First-principles data

HSE06 ΔSCF on r2SCAN geometries gives an In atom (with a share of the trapped electrons; neighbours O at 2.29, 2.41 and 2.50 Å; nearest metal Zn at 3.04 Å; 2.51 Å from the defect) at interstitial H (charge -1; as a hydroxyl; nearest metals In at 2.5 Å, In at 2.7 Å, Zn at 2.8 Å, In at 2.8 Å and In at 3.1 Å) in amorphous InGaZnO4 with a low mass density of 5.24 g cm⁻³ (remark: not checked against measurements; a learned potential made the glass; metals trap two of the electrons, and in HSE06 such forms are almost never as stable as charge +1; includes a lasting rearrangement of the glass; without the cell's charged background, about 0.2 eV higher per unit of positive charge) an EB(In 3d) − ⟨EB(In 3d, defect-free film)⟩ of -0.39 eV.
HSE06 ΔSCF on r2SCAN geometries gives an In atom (with a share of the trapped electrons; neighbours O at 2.06, 2.20, 2.43 and 2.46 Å; nearest metal Zn at 2.79 Å; 1.67 Å from the defect) at an O vacancy (charge 0; the missing O was bonded to 1 In and 3 Zn; nearest metals In at 1.7 Å, Zn at 1.7 Å, Zn at 1.7 Å, Zn at 2.6 Å and Zn at 3.3 Å) in amorphous In-Zn-O with In:Zn = 1:1 (remark: not checked against measurements; a learned potential made the glass) an EB(In 3d) − ⟨EB(In 3d, defect-free film)⟩ of -0.14 eV.
LAK ΔSCF on r2SCAN geometries gives an In atom (with a share of the trapped electrons; neighbours O at 2.13, 2.19, 2.28 and 2.61 Å; nearest metal In at 3.04 Å; 1.51 Å from the defect) at an O vacancy (charge 0; the missing O was bonded to 3 In; nearest metals In at 1.5 Å, In at 1.8 Å, In at 3.0 Å, In at 3.6 Å and In at 3.7 Å) in amorphous In2O3 (remark: not checked against measurements; a learned potential made the glass) an EB(In 3d) − ⟨EB(In 3d, defect-free film)⟩ of -0.10 eV.
r2SCAN ΔSCF predicts that a H_i center in CuAu-type In0.5Ga0.5As (In and Ga in alternate (001) planes (the real alloy is mostly random), charge +1, atom: In with 4 As at 2.61 to 2.65 Å, 4.2 Å from the defect) (remark: such values missed their lab check, which had only other elements; one k-point can split like atoms by about 0.3 eV) has an EB(In 3d) − EB(In 3d, perfect crystal) of 0.25 eV, an initial-state contribution to the In 3d core-level shift relative to the perfect crystal of 0.25 eV and a ΔEB(In 3d) due to final-state effects (vs. the pristine host) of 0.00 eV.
HSE06 ΔSCF on r2SCAN geometries predicts that an In atom (with a share of the trapped electrons; neighbours O at 2.11, 2.11 and 2.23 Å; nearest metal In at 2.80 Å; 2.76 Å from the defect) at interstitial H (charge -1; as a hydroxyl; nearest metals In at 2.6 Å, In at 2.7 Å, In at 2.8 Å, In at 2.8 Å and Zn at 3.1 Å) in amorphous In-Ga-Zn oxide (In:Ga:Zn = 4:2:3) (remark: not checked against measurements; a learned potential made the glass; it may ionize in a larger cell; metals trap two of the electrons, and in HSE06 such forms are almost never as stable as charge +1; includes a lasting rearrangement of the glass; without the cell's charged background, about 0.2 eV higher per unit of positive charge) has an EB(In 3d) − ⟨EB(In 3d, defect-free film)⟩ of -0.41 eV.
HSE06 ΔSCF on r2SCAN geometries gives an In atom (neighbours O at 1.98, 2.05, 2.08 and 2.10 Å; nearest metal Ga at 3.17 Å; 3.45 Å from the defect) at interstitial H (charge +1; as a hydroxyl; nearest metals In at 2.6 Å, In at 2.6 Å, Ga at 2.7 Å, In at 3.1 Å and Zn at 3.2 Å) in a-InGaZnO (In:Ga:Zn = 10:1:1) (remark: not checked against measurements; a learned potential made the glass; without the cell's charged background, about 0.2 eV higher per unit of positive charge) an EB(In 3d) − ⟨EB(In 3d, defect-free film)⟩ of 0.25 eV.
r2SCAN ΔSCF gives an In atom (neighbours O at 2.13, 2.14, 2.16, 2.21, 2.22 and 2.38 Å; nearest metal Zn at 3.02 Å) in amorphous In-Zn-O with In:Zn = 1:3 (pristine, quenched model 2) (remark: not checked against measurements; a learned potential made the glass) an EB(In 3d) − ⟨EB(In 3d, defect-free film)⟩ of -0.17 eV.
LAK ΔSCF on r2SCAN geometries predicts that an In atom (with a share of the trapped electrons; neighbours O at 2.06, 2.17, 2.30 and 2.39 Å; nearest metal In at 2.92 Å; 1.68 Å from the defect) at an O vacancy (charge 0; the missing O was bonded to 3 In and 1 Zn; nearest metals In at 1.7 Å, In at 1.8 Å, In at 2.7 Å, Zn at 2.7 Å and In at 3.6 Å) in a-InGaZnO (In:Ga:Zn = 5:1:3) (remark: not checked against measurements; a learned potential made the glass) has an EB(In 3d) − ⟨EB(In 3d, defect-free film)⟩ of 0.00 eV.
HSE06 ΔSCF on r2SCAN geometries gives the metal atom (of those within 4 Å) whose 1s level changes most at interstitial H (charge +1) in a-InGaZnO (In:Ga:Zn = 2:1:1) (remark: not checked against measurements; a learned potential made the glass; without the cell's charged background, about 0.2 eV higher per unit of positive charge; some sites include a lasting rearrangement of the glass) an In 3d XPS binding-energy shift from the element's average in the defect-free film (mean over 17 In-occupied sites) of 0.22 eV, a lower end of the range of In 3d binding-energy shifts ΔEb at 17 In sites (zero at the In mean of the film without defects) of -0.20 eV, an Eb(In 3d, highest of 17 In sites) − Eb(In 3d, defect-free film mean) of 0.69 eV, an average In 3d binding energy shift of the 9 In atoms coordinated by 5 O, with respect to the In average in the defect-free film of 0.28 eV and an average In 3d binding energy shift of the 8 In atoms coordinated by 6 O, with respect to the In average in the defect-free film of 0.16 eV.
LAK ΔSCF on r2SCAN geometries gives an In atom (with a share of the trapped electrons; neighbours O at 2.10, 2.12 and 2.15 Å; nearest metal Zn at 2.91 Å; 3.0 Å from the defect) at interstitial H (charge -1; as a hydroxyl; nearest metals In at 2.5 Å, In at 2.6 Å, Zn at 2.6 Å, Zn at 2.7 Å and In at 2.9 Å) in a-InGaZnO (In:Ga:Zn = 5:1:6) (remark: not checked against measurements; a learned potential made the glass; it may ionize in a larger cell; metals trap two of the electrons, and in HSE06 such forms are almost never as stable as charge +1; includes a lasting rearrangement of the glass; without the cell's charged background, about 0.2 eV higher per unit of positive charge) an EB(In 3d) − ⟨EB(In 3d, defect-free film)⟩ of -0.35 eV.
HSE06 ΔSCF on r2SCAN geometries predicts that an In atom (with a share of the trapped electrons; neighbours O at 2.16, 2.22, 2.25, 2.32 and 2.33 Å; nearest metal In at 2.88 Å; 1.8 Å from the defect) at an O vacancy (charge 0; the missing O was bonded to 3 In; nearest metals In at 1.7 Å, In at 1.8 Å, In at 2.2 Å, In at 3.2 Å and Ga at 3.6 Å) in amorphous In-Ga-Zn oxide (In:Ga:Zn = 3:1:1) (remark: not checked against measurements; a learned potential made the glass) has an EB(In 3d) − ⟨EB(In 3d, defect-free film)⟩ of -0.43 eV.
HSE06 ΔSCF on r2SCAN geometries gives an In atom (neighbours O at 2.11, 2.13, 2.14, 2.17 and 2.30 Å; nearest metal Ga at 3.04 Å) in a-InGaZnO (In:Ga:Zn = 2:2:1) (pristine, quenched model 8) (remark: not checked against measurements; a learned potential made the glass) an EB(In 3d) − ⟨EB(In 3d, defect-free film)⟩ of 0.53 eV.
r2SCAN ΔSCF gives an In atom (with a share of the trapped electrons; neighbours O at 2.22, 2.26, 2.30, 2.34 and 2.35 Å; nearest metal Zn at 2.60 Å; 2.82 Å from the defect) at interstitial H (charge -1; as a hydroxyl; nearest metals Zn at 2.5 Å, In at 2.8 Å, In at 2.8 Å, Ga at 3.0 Å and Ga at 3.1 Å) in a-InGaZnO (In:Ga:Zn = 4:1:1) (remark: not checked against measurements; a learned potential made the glass; it may ionize in a larger cell; metals trap two of the electrons, and in HSE06 such forms are almost never as stable as charge +1; without the cell's charged background, about 0.2 eV higher per unit of positive charge) an EB(In 3d) − ⟨EB(In 3d, defect-free film)⟩ of -0.47 eV.
r2SCAN ΔSCF gives a metal with a share of the trapped electrons at an O vacancy (charge 0) in amorphous In-Ga-Zn oxide (In:Ga:Zn = 3:1:2) (remark: not checked against measurements; a learned potential made the glass; some sites may ionize in a larger cell; some sites include a lasting rearrangement of the glass) an In 3d XPS binding-energy shift from the element's average in the defect-free film (mean over 21 In-occupied sites) of -0.38 eV, a lower end of the range of In 3d binding-energy shifts ΔEb at 21 In sites (zero at the In mean of the film without defects) of -0.76 eV, an Eb(In 3d, highest of 21 In sites) − Eb(In 3d, defect-free film mean) of 0.03 eV, an In 3d XPS BE shift variability between sites where the probed atom is In (1 SD, n = 21) of 0.22 eV, an average In 3d binding energy shift of the 5 In atoms coordinated by 3 O, with respect to the In average in the defect-free film of -0.42 eV and an average In 3d binding energy shift of the 9 In atoms coordinated by 4 O, with respect to the In average in the defect-free film of -0.37 eV.